Simulation summary

Crystal	Space group	Case	Method	Remark	Result
P1 Sb2 Y3	Fmmm, no. 69	-	r2SCAN-L	-	D(E) averaged from about 0.4 eV below to about 0.4 eV above EF 0.113 states/eV per atom
RbAg3Te2	C2/m	(110) surface, 13.0 Å film	DFT (PBEsol)	-	E_surf 0.30 J m-2
Sr2PdIn2Sn4	I4/mmm	(101) surface, 5.7 Å film	r2SCAN meta-GGA	-	WF 3.21 eV
Cu2In3	P-3m1	Zn substituting for In (11-fold site), 1 in 18	r2SCAN meta-GGA	-	substitution energy -0.10 eV
α-titanium(III) oxide	-	Si incorporated on the O sublattice, 1/24 substitution	MACE-MPA-0 (machine-learned potential)	-	substitution energy 7.88 eV
S3 Zr2	P-31c, no. 163	-	HSE06 hybrid DFT	-	D(E) averaged from about 0.4 eV below to about 0.4 eV above EF 0.327 states/eV per atom
Ge2Bi2S5	P-3m1	sheet, 2 layers	rVV10	-	cleavage energy 0.37 J m-2
As1 Hf1 P1 Ti1	P-3m1, no. 164	-	BEEF-vdW	doubtful: it includes the strain energy of another functional's geometry	formation energy -1.10 eV atom⁻¹
Ir1 Nb5 Rh4(101) surface	P4/mmm, no. 123	slab thickness = 11.2 Å	DFT (PBEsol)	-	E_surf 2.82 J m-2
Ca1 Ni8 Y3	Cm, no. 8	Fe incorporated on the Ni sublattice (site 3 of 4), 1/24 substitution	r2SCAN+rVV10	doubtful: it includes the strain energy of another functional's geometry	substitution energy 0.67 eV
Al2 As1 Ga1 Sb2(100) surface	I-4m2, no. 119	slab thickness = 10.6 Å	DFT (PBEsol)	-	ionisation energy 4.75 eV
VNiSi	Pnma	(010) surface, 5.3 Å film	r2SCAN meta-GGA	doubtful	D(E) averaged from about 0.2 eV below to about 0.2 eV above EF 0.575 states/eV per atom; spin polarisation in the vicinity of the Fermi level 24.24 %; largest local magnetic moment (spin contribution) 2.255 μ_B
YScCu2O4	P-3m1	(11-20) surface, 6.7 Å film	HSE06 hybrid DFT	-	mean distance to the closest neighbouring atom 1.881 Å; distance between the top and bottom atomic planes of the slab 5.092 Å; minimum nearest-neighbour distance 1.808 Å
Ag1 Al1 Zr1(11-20) surface	P-6m2, no. 187	slab thickness = 4.5 Å	DFT (PBEsol)	-	WF 4.26 eV
Ba6 F1 O5	C2/m, no. 12	P incorporated on the O sublattice (site 2 of 3), 1/15 substitution	r2SCAN meta-GGA	-	cell parameter a 6.898 Å; cell parameter along the b axis 11.90 Å; c 6.866 Å; ⟨d⟩ from the doped site to its 6 NNs 2.978 Å; relative change in mean atomic volume 4.245 %
2H-tungsten ditelluride	-	Sn incorporated on the Te sublattice, 1/16 substitution	rSCAN	doubtful	net spin magnetisation per cell 0.111 μ_B; largest local magnetic moment (spin contribution) 0.018 μ_B